First-principles data

Formula	Symmetry	Case	Method	Remark	Result
Fe2CoPd	No. 123	-	GGA-PBEsol	-	lattice constant a 2.693 angstrom; c-axis length 6.673 angstrom; crystal density 9.502 g/cc; mean distance to the closest neighbouring atom 2.478 angstrom; min. internuclear distance 2.421 angstrom
ordered AlP0.5As0.5(11-20) surface	No. 160	3.9 Å film	GGA-PBE	-	EA 3.86 eV
RuAl2	-	slab model of the (10-10) surface, about 15 Å thick ({211} on the underlying cubic axes), with Ge for the outermost Al	r²SCAN	-	E_vac − E_F 4.63 eV
Nb2W2Al11Zn	No. 8	close pair	r²SCAN+SOC	-	density of states N(E) averaged over approximately E_F ± 0.4 eV 0.229 states/eV per atom
Pt2Pb7Sn	No. 8	antimony substituting for lead (Sb_Pb) (site 5 of 5), 14.3% Sb	GGA-PBEsol	-	lattice constant a 9.476 angstrom; unit-cell edge length b 9.315 angstrom; c-axis length 5.916 angstrom; mean dopant-site bond length (CN = 13) 3.410 angstrom; relative change in volume per atom -1.096 %
CuAl3	P4/mmm	(110) surface, 9.8 Å film	GGA-PBEsol	-	E_surf 1.30 J m⁻²
L12 MnZn3(111) surface	No. 221	8.8 Å film	optB86b-vdW	not the ground state	net magnetic moment μ 0.85 μB/atom
TaWN2	No. 25	oxygen substituting for nitrogen (O_N) (next to 4 Ta and 2 W), 12.5% O	r²SCAN	-	lattice constant a 2.892 angstrom; unit-cell edge length b 2.894 angstrom; c-axis length 5.095 angstrom; mean dopant-site bond length (CN = 6) 2.283 angstrom; relative change in volume per atom 1.298 %
Pt3S2Se4	No. 12	-	PBE+D3(BJ)	-	lattice constant a 11.53 angstrom; unit-cell edge length b 3.701 angstrom; c-axis length 8.033 angstrom
4H-germanium(0001) surface	-	13.3 Å film, hydrogen-capped	r²SCAN	-	valence band maximum below the vacuum level 4.51 eV
HfTa2C3	No. 12	nitrogen substituting for carbon (N_C) (site 1 of 2), 1 in 15	GGA-PBE	-	density of states N(E) averaged over approximately E_F ± 0.4 eV 0.281 states/eV per atom
cubic cadmium selenide	No. 216	neutral selenium antisite on the cadmium site (Se_Cd), 32-atom cell, Se-rich	LDA	-	formation enthalpy 1.49 eV